Relaxed structures from a DFT study of these cases:
- the reaction Cr(hfac)2* + F* + Hhfac(g) → Cr(hfac)3* + HF(g) at a top Cr atom (originally bonded to 5 F) on CrF3(01-12) at its fivefold site
- the reaction Cr(hfac)3* → Cr vacancy + Cr(hfac)3(g) at a top Cr atom (originally bonded to 5 F) on CrF3(01-12) at its fivefold site
- the reaction Cr* + 3 F* → Cr vacancy + CrF3(g) at a top Cr atom (originally bonded to 5 F) on CrF3(01-12) at its fivefold site
- the reaction Cr* + 3 F* + 3 Hhfac(g) → Cr vacancy + Cr(hfac)3(g) + 3 HF(g) at a top Cr atom (originally bonded to 5 F) on CrF3(01-12) at its fivefold site
- the vacancy left by removing a top Cr atom (originally bonded to 5 F) and 3 F on CrF3(01-12) at its fivefold site
- the etch reaction CrF3(s) + 3 Hhfac(g) → Cr(hfac)3(g) + 3 HF(g) of bulk CrF3 (R-3c)
- a top Cr atom (originally bonded to 5 F) carrying 2 hfac (the surface has 2 F fewer) on CrF3(01-12) at its fivefold site
- a top Cr atom (originally bonded to 5 F) carrying 3 hfac (the surface has 3 F fewer) on CrF3(01-12) at its fivefold site

They can include metastable forms and reference structures, such as a clean host or a free molecule. Learned potentials proposed many of the starting structures, and made any amorphous part.

A slab (C15Cr30F105H3O6), relaxed in r2SCAN+rVV10 with the first 35 atoms held:
159
Lattice="11.023 0 0 0.7029 11.5167 0 0 0 30" pbc="T T F"
F 10.505 0.51 6
F 6.237 2.813 6
F 1.968 5.116 6
F 8.722 7.419 6
F 4.454 9.723 6
F 7.786 0.97 7.193
F 1.768 1.295 7.165
F 3.517 3.273 7.193
F 8.522 3.598 7.165
F 10.272 5.576 7.193
F 4.253 5.902 7.165
F 6.003 7.88 7.193
F 11.008 8.205 7.165
F 1.734 10.183 7.193
F 6.739 10.508 7.166
Cr 0.154 0.328 7.63
Cr 6.909 2.632 7.63
Cr 2.64 4.935 7.63
Cr 9.395 7.238 7.63
Cr 5.126 9.542 7.63
Cr 3.521 1.508 7.804
Cr 10.276 3.811 7.804
Cr 6.007 6.115 7.804
Cr 1.739 8.418 7.804
Cr 8.493 10.721 7.804
F 5.362 1.619 8.185
F 10.344 1.972 8.191
F 1.093 3.922 8.186
F 6.075 4.276 8.191
F 7.848 6.226 8.186
F 1.807 6.579 8.191
F 3.579 8.529 8.186
F 8.561 8.882 8.191
F 10.333 10.832 8.186
F 4.292 11.186 8.191
F 0.884 0.167 9.466
F 3.028 1.972 9.52
F 7.603 2.481 9.491
F 9.776 4.268 9.522
F 3.336 4.775 9.471
F 5.529 6.577 9.525
F 10.084 7.072 9.48
F 1.215 8.914 9.493
F 5.814 9.406 9.5
F 8.004 11.176 9.52
F 0.999 5.079 10.737
F 2.862 7.125 10.688
F 3.493 9.724 10.748
F 4.604 0.195 10.805
F 9.554 0.46 10.776
F 0.354 2.479 10.76
F 5.29 2.801 10.815
F 7.117 4.795 10.808
F 7.769 7.394 10.795
F 9.586 9.378 10.813
Cr 0.378 0.631 11.196
Cr 9.611 7.522 11.235
Cr 1.983 8.689 11.224
Cr 3.741 1.821 11.302
Cr 7.139 2.94 11.262
Cr 10.522 4.095 11.288
Cr 2.837 5.284 11.293
Cr 6.225 6.4 11.303
Cr 5.325 9.863 11.277
Cr 8.707 10.994 11.309
F 11.464 7.653 11.651
F 1.122 10.326 11.73
F 2.182 0.816 11.78
F 7.135 1.101 11.764
F 8.979 3.083 11.769
F 2.863 3.414 11.79
F 4.698 5.434 11.798
F 9.631 5.696 11.785
F 5.346 8.016 11.77
F 7.16 10.004 11.78
F 2.313 5.85 12.92
F 10.847 1.112 13.006
F 2.721 8.595 12.99
F 4.418 1.587 13.062
F 6.698 3.411 13.069
F 11.224 3.917 13.066
F 6.915 6.259 13.094
F 9.061 7.922 13.071
F 4.806 10.283 13.075
F 9.333 10.827 13.074
F 11.264 8.988 13.73
F 8.162 1.597 14.329
F 8.923 4.254 14.433
F 10.825 6.312 14.412
F 6.214 8.428 14.423
F 6.963 11.011 14.447
F 2.054 1.898 14.468
F 3.977 3.85 14.451
F 2.026 10.805 14.541
Cr 1.905 8.946 14.625
Cr 0.44 0.975 14.715
Cr 9.985 7.983 14.699
Cr 3.957 2.12 14.795
Cr 7.36 3.222 14.845
Cr 10.839 4.428 14.824
Cr 6.662 6.691 14.912
Cr 8.794 11.294 14.902
Cr 5.359 10.087 14.96
F 5.793 2.225 15.318
F 10.727 2.567 15.347
F 6.559 4.873 15.302
F 10.704 11.499 15.309
F 3.854 0.247 15.387
F 8.448 6.963 15.414
F 3.639 9.026 15.387
F 9.038 9.451 15.352
F 1.425 4.572 15.536
F 0.593 8.43 15.941
F 7.659 0.177 16.599
F 5.884 6.906 16.605
O 8.079 2.988 16.665
F 5.879 9.852 16.657
F 3.333 2.554 16.81
F 10.193 4.712 16.921
O 5.352 4.266 17.603
F 10.411 6.785 17.554
F 9.853 1.237 17.706
C 7.717 2.348 17.68
F 1.979 7.131 17.723
O 7.906 5.562 17.839
C 5.359 3.051 17.944
C 10.207 5.557 18.017
C 3.937 2.492 18.084
C 6.42 2.202 18.197
Cr 6.067 5.95 18.303
F 3.865 1.228 18.462
C 8.886 1.724 18.474
F 2.053 9.159 18.491
H 6.224 1.29 18.742
C 8.835 5.484 18.683
O 4.264 6.509 18.716
C 2.399 7.888 18.733
F 11.211 5.191 18.785
F 8.002 9.959 18.847
F 3.167 3.231 18.86
C 3.91 7.712 18.874
O 6.755 7.606 19.026
C 4.711 8.81 19.145
F 9.448 2.727 19.207
C 6.087 8.657 19.232
F 8.492 0.789 19.33
H 4.271 9.787 19.256
C 6.979 9.815 19.674
F 6.306 10.973 19.75
F 1.761 7.494 19.849
O 6.35 5.155 20.055
C 8.725 5.344 20.06
C 7.477 5.109 20.628
H 9.614 5.258 20.664
F 7.462 9.55 20.904
F 6.95 3.399 22.147
C 7.386 4.665 22.092
F 8.568 4.727 22.714
F 6.521 5.435 22.758

A slab (C15Cr30F105H3O6), relaxed in r2SCAN+rVV10 with the first 35 atoms held:
159
Lattice="11.023 0 0 0.7029 11.5167 0 0 0 30" pbc="T T F"
F 10.505 0.51 6
F 6.237 2.813 6
F 1.968 5.116 6
F 8.722 7.419 6
F 4.454 9.723 6
F 7.786 0.97 7.193
F 1.768 1.295 7.165
F 3.517 3.273 7.193
F 8.522 3.598 7.165
F 10.272 5.576 7.193
F 4.253 5.902 7.165
F 6.003 7.88 7.193
F 11.008 8.205 7.165
F 1.734 10.183 7.193
F 6.739 10.508 7.166
Cr 0.154 0.328 7.63
Cr 6.909 2.632 7.63
Cr 2.64 4.935 7.63
Cr 9.395 7.238 7.63
Cr 5.126 9.542 7.63
Cr 3.521 1.508 7.804
Cr 10.276 3.811 7.804
Cr 6.007 6.115 7.804
Cr 1.739 8.418 7.804
Cr 8.493 10.721 7.804
F 5.362 1.619 8.185
F 10.344 1.972 8.191
F 1.093 3.922 8.186
F 6.075 4.276 8.191
F 7.848 6.226 8.186
F 1.807 6.579 8.191
F 3.579 8.529 8.186
F 8.561 8.882 8.191
F 10.333 10.832 8.186
F 4.292 11.186 8.191
F 0.876 0.159 9.473
F 3.023 1.97 9.517
F 7.609 2.473 9.484
F 9.765 4.281 9.514
F 3.332 4.786 9.475
F 5.499 6.588 9.508
F 10.113 7.07 9.475
F 1.239 8.895 9.514
F 5.813 9.4 9.494
F 8.01 11.18 9.523
F 0.347 2.485 10.75
F 0.99 5.089 10.737
F 2.835 7.121 10.739
F 4.615 0.199 10.791
F 9.558 0.476 10.772
F 5.29 2.799 10.798
F 7.103 4.789 10.777
F 7.777 7.388 10.756
F 9.593 9.388 10.773
F 3.494 9.718 10.795
Cr 0.378 0.634 11.205
Cr 7.137 2.936 11.248
Cr 9.618 7.538 11.21
Cr 3.744 1.818 11.293
Cr 10.511 4.101 11.272
Cr 2.828 5.275 11.302
Cr 6.221 6.402 11.264
Cr 1.974 8.696 11.288
Cr 5.338 9.868 11.271
Cr 8.725 10.998 11.311
F 2.186 0.817 11.775
F 7.15 1.101 11.773
F 8.972 3.094 11.755
F 2.859 3.404 11.779
F 4.696 5.446 11.801
F 9.632 5.716 11.778
F 11.425 7.719 11.759
F 5.358 8.017 11.764
F 7.181 9.999 11.767
F 1.089 10.331 11.773
F 2.287 5.761 12.949
F 10.858 1.164 13.002
F 6.933 6.259 13.029
F 9.081 8.025 13.032
F 2.642 8.538 13.049
F 4.431 1.627 13.054
F 6.702 3.403 13.052
F 11.184 3.906 13.053
F 4.865 10.331 13.056
F 9.4 10.821 13.068
F 6.329 8.494 14.325
F 11.337 8.816 14.339
F 2.176 10.939 14.264
F 8.24 1.641 14.356
F 8.929 4.275 14.411
F 7.085 11.139 14.374
F 2.073 1.996 14.458
F 3.947 3.9 14.473
F 10.694 6.285 14.459
Cr 0.502 0.992 14.692
Cr 9.758 7.893 14.724
Cr 3.973 2.159 14.79
Cr 7.361 3.249 14.836
Cr 10.813 4.4 14.814
Cr 6.473 6.699 14.798
Cr 2.149 9.158 14.8
Cr 5.529 10.172 14.91
Cr 8.892 11.328 14.907
F 6.477 4.885 15.213
F 5.809 2.252 15.304
F 8.237 6.914 15.323
F 3.946 9.107 15.296
F 10.803 11.477 15.299
F 3.937 0.29 15.365
F 10.736 2.554 15.352
F 8.984 9.443 15.392
F 1.073 4.681 15.978
F 5.684 6.953 16.463
F 1.649 9.494 16.472
F 7.767 0.255 16.591
F 6.105 9.926 16.591
O 8.062 3.134 16.671
F 3.29 2.557 16.778
F 10.138 6.467 17.152
O 5.282 4.33 17.489
C 7.685 2.487 17.682
F 9.87 1.502 17.779
C 5.304 3.133 17.886
O 7.783 5.754 17.89
F 1.594 7.287 17.979
C 3.887 2.575 18.064
C 6.378 2.307 18.162
Cr 5.877 6.056 18.198
F 3.815 1.336 18.51
C 8.842 1.901 18.518
C 10.01 6.273 18.487
O 4.062 6.599 18.567
H 6.195 1.409 18.734
F 3.113 3.356 18.787
C 8.594 5.827 18.848
F 10.92 5.383 18.864
O 6.525 7.736 18.896
C 3.686 7.762 18.892
F 7.81 10.059 18.919
F 10.246 7.441 19.092
C 2.171 7.834 19.052
C 5.849 8.767 19.162
C 4.466 8.88 19.153
F 1.713 9.072 19.219
F 8.457 0.907 19.31
F 9.293 2.905 19.315
H 3.996 9.819 19.392
C 6.73 9.91 19.666
F 6.068 11.075 19.719
O 6.013 5.248 19.954
F 1.817 7.114 20.133
C 8.35 5.579 20.198
C 7.086 5.216 20.629
H 9.175 5.586 20.894
F 7.124 9.614 20.922
F 6.508 3.393 21.986
C 6.884 4.679 22.049
F 5.925 5.364 22.677
F 8 4.752 22.78

A slab (C15Cr30F105H3O6), relaxed in r2SCAN+rVV10 with the first 35 atoms held:
159
Lattice="11.023 0 0 0.7029 11.5167 0 0 0 30" pbc="T T F"
F 10.505 0.51 6
F 6.237 2.813 6
F 1.968 5.116 6
F 8.722 7.419 6
F 4.454 9.723 6
F 7.786 0.97 7.193
F 1.768 1.295 7.165
F 3.517 3.273 7.193
F 8.522 3.598 7.165
F 10.272 5.576 7.193
F 4.253 5.902 7.165
F 6.003 7.88 7.193
F 11.008 8.205 7.165
F 1.734 10.183 7.193
F 6.739 10.508 7.166
Cr 0.154 0.328 7.63
Cr 6.909 2.632 7.63
Cr 2.64 4.935 7.63
Cr 9.395 7.238 7.63
Cr 5.126 9.542 7.63
Cr 3.521 1.508 7.804
Cr 10.276 3.811 7.804
Cr 6.007 6.115 7.804
Cr 1.739 8.418 7.804
Cr 8.493 10.721 7.804
F 5.362 1.619 8.185
F 10.344 1.972 8.191
F 1.093 3.922 8.186
F 6.075 4.276 8.191
F 7.848 6.226 8.186
F 1.807 6.579 8.191
F 3.579 8.529 8.186
F 8.561 8.882 8.191
F 10.333 10.832 8.186
F 4.292 11.186 8.191
F 0.866 0.164 9.482
F 3.031 1.96 9.522
F 7.61 2.47 9.487
F 9.752 4.272 9.509
F 3.327 4.787 9.474
F 5.517 6.59 9.513
F 10.099 7.075 9.481
F 1.245 8.891 9.517
F 5.852 9.39 9.474
F 8.003 11.187 9.521
F 0.98 5.079 10.712
F 4.628 0.197 10.782
F 9.563 0.481 10.777
F 0.34 2.472 10.764
F 5.289 2.798 10.8
F 7.098 4.791 10.791
F 2.838 7.117 10.751
F 7.773 7.389 10.794
F 9.586 9.392 10.771
F 3.51 9.713 10.762
Cr 0.385 0.628 11.228
Cr 7.133 2.942 11.236
Cr 9.619 7.538 11.229
Cr 5.352 9.859 11.209
Cr 3.745 1.816 11.308
Cr 10.508 4.098 11.268
Cr 2.811 5.267 11.307
Cr 6.207 6.401 11.302
Cr 1.983 8.694 11.29
Cr 8.732 11.005 11.295
F 2.202 0.789 11.777
F 7.155 1.109 11.775
F 8.955 3.1 11.769
F 2.838 3.391 11.766
F 4.678 5.424 11.774
F 9.631 5.711 11.777
F 11.439 7.724 11.755
F 5.362 8.045 11.764
F 7.173 10.019 11.773
F 1.102 10.324 11.779
F 2.201 5.733 12.937
F 11.145 3.887 13.037
F 9.141 8.027 13.047
F 2.68 8.589 13.049
F 4.817 10.35 13.02
F 9.435 10.842 13.042
F 10.902 1.092 13.057
F 4.426 1.626 13.072
F 6.673 3.434 13.056
F 6.901 6.28 13.055
F 7.092 11.172 14.341
F 8.235 1.66 14.359
F 2.091 2.006 14.356
F 3.926 3.913 14.354
F 10.73 6.269 14.371
F 4.587 6.721 14.428
F 11.392 8.774 14.405
F 2.167 10.849 14.442
F 8.899 4.265 14.504
F 6.444 8.625 14.499
Cr 5.503 10.234 14.711
Cr 0.572 0.981 14.764
Cr 3.952 2.219 14.839
Cr 7.292 3.249 14.784
Cr 10.725 4.435 14.815
Cr 6.316 6.709 14.824
Cr 9.764 7.847 14.78
Cr 2.21 9.02 14.855
Cr 8.938 11.324 14.856
F 3.991 0.289 15.329
F 5.815 2.25 15.321
F 10.803 2.589 15.337
F 6.446 4.84 15.286
F 8.26 6.87 15.304
F 8.954 9.455 15.321
F 4.038 9.26 15.382
F 10.805 11.508 15.359
F 10.843 4.86 16.544
F 7.745 0.139 16.553
F 1.77 8.946 16.573
F 1.52 0.961 16.683
O 3.538 2.795 16.712
F 5.942 7.061 16.67
F 8.119 2.796 16.75
F 10.234 7.681 16.852
C 2.612 3.002 17.522
C 1.598 1.847 17.776
F 10.188 9.656 17.804
F 5.189 11.142 17.816
F 6.527 1.829 17.936
O 6.91 4.683 17.949
F 0.362 2.229 18.035
C 7.656 2.507 18.035
C 9.821 8.41 17.988
H 7.896 10.326 18.093
O 4.425 5.361 18.208
C 8.308 8.227 18.216
C 7.491 9.345 18.302
C 2.403 4.102 18.361
Cr 6.128 6.39 18.442
O 7.978 7.023 18.402
F 8.587 1.774 18.613
C 3.25 5.188 18.616
C 7.351 3.819 18.741
C 6.168 9.218 18.744
F 2.034 1.089 18.775
F 2.583 7.435 18.826
H 1.461 4.117 18.887
F 10.505 7.879 18.985
O 5.513 8.17 18.97
C 5.399 10.524 18.997
C 2.694 6.304 19.526
F 4.229 10.306 19.573
F 6.106 11.364 19.77
F 1.493 6.018 20.048
C 7.451 3.872 20.128
O 6.33 5.956 20.325
F 3.539 6.521 20.546
H 7.893 3.05 20.667
C 6.918 4.954 20.817
C 6.996 4.997 22.348
F 7.706 6.062 22.736
F 7.576 3.902 22.854
F 5.769 5.099 22.868

A slab (C15Cr30F105H3O6), relaxed in r2SCAN+rVV10 with the first 35 atoms held:
159
Lattice="11.023 0 0 0.7029 11.5167 0 0 0 30" pbc="T T F"
F 10.505 0.51 6
F 6.237 2.813 6
F 1.968 5.116 6
F 8.722 7.419 6
F 4.454 9.723 6
F 7.786 0.97 7.193
F 1.768 1.295 7.165
F 3.517 3.273 7.193
F 8.522 3.598 7.165
F 10.272 5.576 7.193
F 4.253 5.902 7.165
F 6.003 7.88 7.193
F 11.008 8.205 7.165
F 1.734 10.183 7.193
F 6.739 10.508 7.166
Cr 0.154 0.328 7.63
Cr 6.909 2.632 7.63
Cr 2.64 4.935 7.63
Cr 9.395 7.238 7.63
Cr 5.126 9.542 7.63
Cr 3.521 1.508 7.804
Cr 10.276 3.811 7.804
Cr 6.007 6.115 7.804
Cr 1.739 8.418 7.804
Cr 8.493 10.721 7.804
F 5.362 1.619 8.185
F 10.344 1.972 8.191
F 1.093 3.922 8.186
F 6.075 4.276 8.191
F 7.848 6.226 8.186
F 1.807 6.579 8.191
F 3.579 8.529 8.186
F 8.561 8.882 8.191
F 10.333 10.832 8.186
F 4.292 11.186 8.191
F 0.868 0.157 9.487
F 3.051 1.936 9.54
F 7.596 2.481 9.49
F 9.75 4.275 9.506
F 3.345 4.776 9.457
F 5.526 6.58 9.521
F 10.124 7.06 9.461
F 1.219 8.912 9.505
F 5.815 9.423 9.495
F 8.006 11.185 9.518
F 0.343 2.458 10.745
F 0.978 5.085 10.694
F 2.831 7.129 10.688
F 9.569 0.462 10.78
F 5.274 2.813 10.817
F 7.097 4.795 10.825
F 7.777 7.375 10.786
F 9.593 9.378 10.752
F 3.495 9.733 10.773
F 4.63 0.228 10.883
Cr 0.384 0.621 11.234
Cr 9.626 7.526 11.192
Cr 1.979 8.701 11.241
Cr 3.733 1.847 11.349
Cr 7.124 2.935 11.258
Cr 10.515 4.08 11.257
Cr 2.812 5.282 11.258
Cr 6.207 6.406 11.312
Cr 5.341 9.876 11.273
Cr 8.727 10.991 11.301
F 8.966 3.079 11.743
F 2.193 0.814 11.809
F 7.149 1.095 11.765
F 2.809 3.429 11.759
F 4.666 5.441 11.789
F 9.643 5.703 11.762
F 11.444 7.729 11.752
F 5.338 8.032 11.759
F 7.182 9.991 11.765
F 1.112 10.31 11.793
F 2.26 5.752 12.903
F 11.207 3.845 13.006
F 9.128 8.029 12.996
F 2.745 8.491 12.993
F 9.414 10.807 13.042
F 10.891 1.071 13.059
F 6.637 3.393 13.056
F 6.853 6.306 13.1
F 4.85 10.306 13.065
F 4.338 1.894 13.169
F 8.863 4.148 14.261
F 10.75 6.192 14.271
F 7.068 11.18 14.304
F 8.141 1.599 14.355
F 2.019 1.941 14.418
F 6.452 8.572 14.44
F 2.12 10.711 14.434
F 11.452 8.756 14.504
Cr 9.834 7.806 14.663
Cr 2.302 8.812 14.727
Cr 0.513 0.854 14.775
Cr 7.274 3.214 14.842
Cr 10.62 4.345 14.752
F 4.684 6.538 14.822
F 3.523 4.187 14.898
Cr 6.546 6.751 14.929
Cr 5.558 10.224 14.897
Cr 8.871 11.281 14.883
Cr 3.809 2.244 14.978
F 8.427 6.758 15.219
F 2.263 6.997 15.237
F 3.92 0.369 15.264
F 10.78 2.509 15.342
F 6.594 4.905 15.28
F 9.03 9.37 15.286
F 10.756 11.402 15.331
F 5.641 2.423 15.431
F 3.983 9.17 15.402
Cr 3.542 5.731 16.123
F 10.325 4.853 16.435
F 7.728 0.171 16.556
O 7.929 3.024 16.637
F 6.108 10.079 16.594
F 1.157 0.338 16.74
O 3.142 2.558 16.802
O 6.306 7.1 16.813
O 4.889 4.704 17.144
O 1.982 5.144 17.111
O 3.538 7.26 17.339
C 2.216 2.273 17.609
F 8.734 8.124 17.565
F 3.047 0.06 17.81
C 1.959 0.787 17.84
C 7.501 2.88 17.802
C 6.406 7.701 17.904
C 1.336 4.522 17.979
F 9.549 1.673 18.084
F 2.062 9.273 18.146
C 5.302 4.212 18.223
C 1.393 3.157 18.279
F 11.205 6.579 18.345
C 4.019 7.96 18.267
C 6.384 3.367 18.492
C 7.816 7.872 18.499
C 8.428 2.02 18.711
C 5.329 8.135 18.673
F 1.247 0.51 18.91
C 0.374 5.366 18.852
H 0.699 2.773 19.012
F 10.221 4.769 19.032
C 2.917 8.711 19.032
F 7.797 0.921 19.126
F 8.146 6.71 19.098
F 3.559 5.412 19.353
F 7.873 8.839 19.414
H 6.412 3.075 19.535
C 4.549 4.54 19.541
H 5.526 8.733 19.549
F 8.778 2.71 19.819
F 2.213 7.872 19.794
F 3.39 9.68 19.82
F 4.016 3.425 20.074
F 0.934 5.502 20.072
F 5.379 5.067 20.452
